| Formula | Space group | Functional | Remark | E<sub>mix</sub> (ref. CaZnO<sub>2</sub> and CaZnS<sub>2</sub>, both Pmmn) [meV atom⁻¹] |
|---|---|---|---|---|
| Ca2Zn2SO3 | Pmm2 | optB88-vdW+U | doubtful: it includes the strain energy of another functional's geometry | 171.3 |
| Zn<sub>2</sub>Ca<sub>2</sub>S<sub>3</sub>O | Pmm2, no. 25 | r2SCAN+rVV10 | doubtful: it includes the strain energy of another functional's geometry | 113.0 |